Calculated properties

orthorhombic TaUCsO6 in Imma by r2SCAN meta-GGA -> hole mass (along c) 2.1 m_e, hole mass (along b) 2.3 m_e, hole mass (along a) 3.9 m_e
monoclinic C10H8CaF4O6 in C2/c by r2SCAN+rVV10 -> hole mass (at 5° from a) 30 m_e
monoclinic SrVO5P in C2/c by r2SCAN+U -> hole mass (along c) 0.30 m_e, hole mass (along b) 40 m_e
Cs3ErY2Te6 in C2/m by r2SCAN+rVV10 -> hole mass (along b) 0.38 m_e, hole mass (along a) 0.38 m_e, hole mass (normal to the ab plane) 2.8 m_e
orthorhombic FeLa2SbO7 in Imma by r2SCAN+U -> hole mass (along a) 1.8 m_e, hole mass (along b) 4.5 m_e, hole mass (along c) 5.5 m_e
CdGeI4 in C2/m by r2SCAN+rVV10 -> hole mass (along b) 0.62 m_e, hole mass (at 10° from the normal to the ab plane) 1.1 m_e, hole mass (at 10° from a) 2.3 m_e
monoclinic V2MgCuBa2F14 in C2/c by r2SCAN+U -> hole mass (along [101]) 20 m_e
monoclinic PuTl2Cl6 in C2/m by r2SCAN+rVV10 -> hole mass (at 16° from the normal to the ab plane) 5.4 m_e, hole mass (along b) 16 m_e, hole mass (at 16° from a) 34 m_e
orthorhombic Sn2Pt2NbLa in Pmn21 by r2SCAN meta-GGA -> hole mass (along c) 0.45 m_e, hole mass (along a) 0.85 m_e, hole mass (along b) 2.0 m_e
monoclinic PuSc2AgO8 in C2/m by r2SCAN meta-GGA -> hole mass (along b) 1.6 m_e, hole mass (at 12° from the normal to the ab plane) 3.2 m_e, hole mass (at 12° from a) 12 m_e
Rb2AgSbS4 in P21/c by r2SCAN+rVV10 -> hole mass (at 23° from the normal to the bc plane) 1.7 m_e, hole mass (along b) 3.5 m_e, hole mass (at 3° from [10−1]) 6.3 m_e
PbCdGe2Cl8 in P-1 by r2SCAN+rVV10 -> hole mass (at 14° from [111]) 1.1 m_e, hole mass (at 14° from [01−1]) 2.0 m_e, hole mass (at 20° from a) 4.7 m_e
rhombohedral BaLi3NaB6O12 in R-3 by r2SCAN meta-GGA -> hole mass (in the ab plane) 4.6 m_e
Sc2Se2S in C2/m by r2SCAN meta-GGA -> hole mass (at 7° from the normal to the ab plane) 0.44 m_e, hole mass (along b) 0.65 m_e, hole mass (at 7° from a) 0.78 m_e
monoclinic AuRbS3 in C2/c by r2SCAN+rVV10 -> hole mass (at 7° from the normal to the bc plane) 0.92 m_e, hole mass (at 7° from c) 2.6 m_e, hole mass (along b) 4.5 m_e
monoclinic Fe2BaS3 in Pm by r2SCAN meta-GGA -> hole mass (at 3° from c) 4.2 m_e, hole mass (at 3° from the normal to the bc plane) 15 m_e, hole mass (along b) 19 m_e
rhombohedral AuYO2 in R-3m by r2SCAN meta-GGA -> hole mass (in the ab plane) 0.74 m_e, hole mass (along c) 5.1 m_e
orthorhombic CoNiFrF6 in Imma by r2SCAN+U -> hole mass (along b) 1.1 m_e, hole mass (along a) 6.1 m_e, hole mass (along c) 8.1 m_e
triclinic VN3S2Cl2 in P-1 by r2SCAN+rVV10 -> hole mass (at 7° from [011]) 2.7 m_e, hole mass (at 21° from [1−11]) 5.4 m_e, hole mass (at 19° from [11−1]) 7.2 m_e
orthorhombic Pa2Y2Se7 in Imm2 by r2SCAN meta-GGA -> hole mass (along a) 2.5 m_e, hole mass (along c) 7.9 m_e, hole mass (along b) 22 m_e
TlMnCl4 in Cccm by r2SCAN+U+rVV10 -> hole mass (along c) 0.90 m_e, hole mass (along a) 3.2 m_e, hole mass (along b) 39 m_e
orthorhombic SnScCuSe3 in Cmcm by r2SCAN meta-GGA -> hole mass (along a) 0.61 m_e, hole mass (along b) 1.0 m_e, hole mass (along c) 2.3 m_e
tetragonal HoBa2O3Cl in P4/nmm by r2SCAN meta-GGA -> hole mass (in the ab plane) 1.1 m_e
TlHgScBr6 in P312 by r2SCAN+rVV10 -> hole mass (in the ab plane) 1.3 m_e, hole mass (along c) 0.81 m_e
CaHf15O31 in P1 by r2SCAN meta-GGA -> hole mass (at 13° from [110]) 1.4 m_e, hole mass (at 13° from [1−10]) 6.3 m_e, hole mass (at 2° from the normal to the ab plane) 13 m_e
tetragonal Be2LiK2F7 in P-421m by r2SCAN meta-GGA -> hole mass (in the ab plane) 23 m_e, hole mass (along c) 7.0 m_e
tetragonal BiF5 in I4/m by r2SCAN+rVV10 -> hole mass (in the ab plane) 9.2 m_e, hole mass (along c) 20 m_e
TaSb3O8 in Pc by r2SCAN meta-GGA -> hole mass (along b) 2.5 m_e, hole mass (at 11° from c) 3.9 m_e, hole mass (at 11° from the normal to the bc plane) 9.2 m_e
triclinic Co3Li5O8 in P1 by r2SCAN+U -> hole mass (at 16° from a) 9.7 m_e, hole mass (at 20° from the normal to the ab plane) 14 m_e, hole mass (at 13° from b) 35 m_e
BaEr2CoO5 in Pnma by r2SCAN+U -> hole mass (along a) 28 m_e, hole mass (along b) 43 m_e
monoclinic ordered KTe0.5Se1.5 in P21/c by r2SCAN+rVV10 -> hole mass (at 10° from c) 6.1 m_e, hole mass (at 10° from the normal to the bc plane) 7.0 m_e, hole mass (along b) 7.2 m_e
Cu3In3SiSe8 in P-4 by r2SCAN+rVV10 -> hole mass (in the ab plane) 0.76 m_e, hole mass (along c) 1.1 m_e